DFT results

formula, symmetry, system, theory, result
Al2PAs, P-4m2, "neutral As-on-P antisite, 32-atom cell, from the pure elements", r2SCAN, formation energy 0.22 eV
NaCrSe2, R3m, "(11-20) facet, 9.3 Å film", SevenNet-0 (machine-learned potential), surface energy 0.54 J/m2
MgCd2ZnSe4, P3m1, "(11-20) surface, 6.3 Å film", r2SCAN, ionization potential 6.16 eV
Sr2Ag2Ga, C2/c, "(010) facet, 12.1 Å film", PBEsol, surface energy 0.72 J/m2
beta-Ge3N4, P63/m, -, M11, calculated widest gap near the Fermi level 9.601 eV; calculated gap between filled and empty levels 9.601 eV
RuCo4Ni3, Pmm2, "(110) facet, 4.1 Å film", PET-OMat-S (machine-learned potential), surface energy 2.01 J/m2
CaScTiPt2, I-4m2, "(100) facet, 8.7 Å film", r2SCAN, density of states within about 0.2 eV of the Fermi level 1.100 states/eV per atom
MnCoAl12, Amm2, -, r2SCAN, density of states within about 0.4 eV of the Fermi level 0.313 states/eV per atom
In3AlN3P, P3m1, "(11-20) facet, 7.1 Å film", vdW-DF2, ionization potential 5.14 eV
Zn3GaO4, I-42m, "Al_Ga, 1 in 4", PBEsol, density of states within about 0.4 eV of the Fermi level 0.105 states/eV per atom
Ba2ScO4, I4/mmm, "(100) facet, 4.1 Å film", PBEsol, work function 4.24 eV
SnAsTe3, P-1, "I_Te (4-fold site), 1 in 18", r2SCAN, density of states within about 0.4 eV of the Fermi level 0.352 states/eV per atom